{"formula": "bare C54-TiSi2(001)", "case": "C atom (bonded to H and 2 C, and to Ti of the surface; one of 4 alike) of intact adsorbed CoCp2, coverage 0.64 per nm²", "xc": "RPBE ΔSCF on r2SCAN+rVV10 geometries", "remark": "not checked against measurements; the thin slab distorts; the surface is metastable, as it has a lower form; partly dissociated, with a bond stretched by over 18%", "C 1s CLS relative to C coordinated to 4 H in an isolated CH₄ molecule, with the pre-adsorption surface work function added [eV]": -2.84}
{"formula": "pristine molybdenum (110) substrate", "case": "C atom (bonded to H, 2 C and Co, and to 2 Mo of the surface) of intact adsorbed CoCp2, at a coverage of 0.89/nm²", "xc": "PBEsol ΔSCF on r2SCAN+rVV10 geometries", "remark": "not checked against measurements; partly dissociated, with a bond stretched by over 18%", "C 1s CLS relative to C coordinated to 4 H in an isolated CH₄ molecule, with the pre-adsorption surface work function added [eV]": -1.11}
{"formula": "hydroxylated monoclinic HfO2(001), with 7.6 bridging OH per nm²", "case": "C atom (in C6H18HfN3; bonded to 3 H and N; one of 6 alike) of the adsorbed product of the step O-H* + Hf(NMe2)4 → O-Hf(NMe2)3* + HNMe2, coverage 0.95 per nm²", "xc": "HSE06 ΔSCF on r2SCAN+rVV10 geometries", "remark": "not checked against measurements; the product may have lower forms", "C 1s XPS chemical shift vs. C bonded to 3 H and one N in gaseous tetrakis(dimethylamido)hafnium [eV]": -0.52}
{"formula": "SiO₂ (nitrided) on SiC (4H polytype, polar planes)", "case": "C atom (bonded to 4 Si at 1.85 to 1.97 Å; 3.7 Å from the defect's centre; 3.9 Å into the 4H-SiC from the interface at the Si face (0001) of 4H-SiC) at interstitial H (charge -1; 2.5 Å into the 4H-SiC from the interface at the Si face (0001) of 4H-SiC) in a stack", "xc": "HSE06 ΔSCF", "remark": "atoms' shifts narrowly missed their lab check; one small model of the interface", "C 1s BE shift (reference: mean peak position inside defect-free 4H-SiC) [eV]": -0.83}
{"formula": "OH-terminated amorphous SiO₂ (4.1 OH nm⁻²)", "case": "C atom (in C4H12N, which has no bond to the surface; bonded to 3 H and C; 2.6 Å above the adsorbate-free surface's top heavy atom) of reacted HNEt2 (turned into C4H12N (with H from the slab, with no bond to the surface)), at a coverage of 0.69/nm²", "xc": "r2SCAN ΔSCF on r2SCAN+rVV10 geometries", "remark": "not checked against measurements; one small patch, and a learned potential made the glass; the surface is metastable, as it has a lower form; other products may be lower", "core-level C 1s binding-energy shift (relative to C bonded to 3 H and C in gaseous HNEt2) [eV]": 0.77, "initial-state part of the C 1s shift (relative to C bonded to 3 H and C in gaseous HNEt2) [eV]": 1.29, "final-state (screening) part of the C 1s shift (relative to C bonded to 3 H and C in gaseous HNEt2) [eV]": -0.52}
{"formula": "Ru(0001), with a quarter layer of O in hcp hollows (2×2)", "case": "C atom (bonded to 2 H, N and C; one of 2 alike) of intact adsorbed SiMe3(NEt2), coverage 0.99 per nm²", "xc": "r2SCAN ΔSCF on r2SCAN+rVV10 geometries", "remark": "not checked against measurements", "core-level C 1s binding-energy shift (relative to C bonded to 2 H, N and C in gaseous SiMe3(NEt2), after adding the adsorbate-free surface's work function) [eV]": -0.61, "initial-state part of the C 1s shift (relative to C bonded to 2 H, N and C in gaseous SiMe3(NEt2), after adding the adsorbate-free surface's work function) [eV]": 1.15, "final-state (screening) part of the C 1s shift (relative to C bonded to 2 H, N and C in gaseous SiMe3(NEt2), after adding the adsorbate-free surface's work function) [eV]": -1.76}
{"formula": "bare α-Al2O3(0001)", "case": "C atom (in C2H5; bonded to 2 H and C, and to Al of the surface; one of 2 alike) of reacted AlEt3 (split into C2H5Al (on O) and 2 × C2H5 (on Al)), coverage 0.73 per nm²", "xc": "PBEsol ΔSCF on r2SCAN+rVV10 geometries", "remark": "not checked against measurements; other products may be lower", "carbon 1s core-electron binding energy shift (ΔCEBE) from C bonded to 2 H, C and Al in an isolated Al(C₂H₅)₃ molecule [eV]": -1.73}
{"formula": "bare Ge(100) p(2×2) surface with tilted dimers", "case": "C atom (bonded to H, O and 2 C) of intact adsorbed iPrOH, at a coverage of 0.78/nm²", "xc": "HSE06 ΔSCF on r2SCAN+rVV10 geometries", "remark": "not checked against measurements; less sure, as electrons probably drifted into a level that the hole pulls down", "core-level C 1s binding-energy shift (relative to C bonded to H, O and 2 C in gaseous iPrOH) [eV]": -0.54}
{"formula": "bare amorphous InGaZnO₄ substrate", "case": "C atom (bonded to 3 F and C; C-F 1.33 to 1.34 Å, C-C 1.55 Å) of intact adsorbed hexafluoroacetylacetone (enol), at a coverage of 0.86/nm²", "xc": "HSE06 ΔSCF on r2SCAN+rVV10 geometries", "remark": "not checked against measurements; one small patch, and a learned potential made the glass; at best metastable, as a reacted form is lower; a bond of the surface opens", "C 1s core-level shift with respect to the C atom of gaseous hexafluoroacetylacetone that is bonded to 3 F and C and lies 1.34, 1.34, 1.34 and 1.52 Å from its heavy neighbours [eV]": -1.35}
{"formula": "bare RuAl (110) substrate", "case": "C atom (in CH3In; bonded to 3 H and In) of reacted InMe3 (split into CH3In (on Al and Ru) and 2 × CH3 (on Al and Ru)), at a coverage of 1.00/nm²", "xc": "RPBE ΔSCF on r2SCAN+rVV10 geometries", "remark": "not checked against measurements; other products may be lower; a charge-transfer final state, so the main line may lie higher", "C 1s binding energy shift with respect to C bound to 3 H and one In in gaseous trimethylindium after addition of the adsorbate-free substrate's work function [eV]": -0.93}
{"formula": "Si(100)-(2×1), with one H on each dimer atom", "case": "C atom (in C2H6In; bonded to 3 H and In; one of 2 alike) of the adsorbed product of the step Si-H* + InMe3 → Si-InMe2* + CH4, coverage 0.85 per nm²", "xc": "PBEsol ΔSCF on r2SCAN+rVV10 geometries", "remark": "not checked against measurements; the product may have lower forms", "C 1s XPS chemical shift vs. gas-phase In(CH3)3 (C bonded to 3 H and In) [eV]": -0.98}
{"formula": "bare AlN (10-10) substrate", "case": "C atom (bonded to H and 2 C, and to Al of the surface) of intact adsorbed MgCp2, at a coverage of 1.08/nm²", "xc": "PBEsol ΔSCF on r2SCAN+rVV10 geometries", "remark": "not checked against measurements; partly dissociated, with a bond stretched by over 18%", "ΔBE(C 1s) vs. C bonded to H, 2 C and Mg in MgCp2(g) [eV]": -0.36}
{"formula": "pristine tungsten (110) substrate", "case": "C atom (bonded to H, 2 C and Ru; one of 3 alike) of intact adsorbed (2,4-dimethylpentadienyl)(ethylcyclopentadienyl)ruthenium, at a coverage of 0.88/nm²", "xc": "PBEsol ΔSCF on r2SCAN+rVV10 geometries", "remark": "not checked against measurements; partly dissociated, with a bond stretched by over 18%", "core-level C 1s binding-energy shift (relative to C bonded to H, 2 C and Ru in gaseous Ru(EtCp)(dmpd), 1.43, 1.43 and 2.22 Å from its heavy neighbours, after adding the adsorbate-free surface's work function) [eV]": -0.25}
{"formula": "CoSi₂(111) (bare, Si-Co-Si termination)", "case": "C atom (in C4CoO4; bonded to O and Co, and to Co and Si of the surface) of reacted Co2(CO)8 (split into 2 × C4CoO4 (on Co and Si)), at a coverage of 0.91/nm²", "xc": "RPBE ΔSCF on r2SCAN+rVV10 geometries", "remark": "not checked against measurements; other products may be lower", "C 1s core-electron binding energy shift (ΔCEBE) from the C with bonded neighbours O and Co in Co₂(CO)₈ vapour, once the pre-adsorption work function is added to the surface value [eV]": -2.76}
{"formula": "pristine cobalt (0001) substrate", "case": "C atom (in C6H6N; bonded to N and 2 C, and to Co of the surface) of the adsorbed product of the step aniline → NHPh* + H* (aniline dissociates at a bond to H), at a coverage of 1.19/nm²", "xc": "RPBE ΔSCF on r2SCAN+rVV10 geometries", "remark": "not checked against measurements; the product may have lower forms", "core-level C 1s binding-energy shift (relative to C bonded to N and 2 C in gaseous aniline, after adding the adsorbate-free surface's work function) [eV]": -1.13}
{"formula": "bare NiSi(010), in the setting Pnma, whose b is the shortest axis", "case": "C atom (bonded to H, 2 C and Pt) of intact adsorbed Pt(MeCp)Me3, coverage 0.89 per nm²", "xc": "PBEsol ΔSCF on r2SCAN+rVV10 geometries", "remark": "not checked against measurements; the thin slab distorts; the surface is metastable, as it has a lower form; partly dissociated, with a bond stretched by over 18%; at best metastable, as a reacted form is lower", "core-level C 1s binding-energy shift (relative to C bonded to H, 2 C and Pt in gaseous Pt(MeCp)Me3, 1.41, 1.43 and 2.33 Å from its heavy neighbours, after adding the adsorbate-free surface's work function) [eV]": -1.27}